First-principles data

Q: What does r2SCAN+U give for V$_2$PbCaO$_8$ (Pnnm)?
A: The K$_0$ is 64 GPa.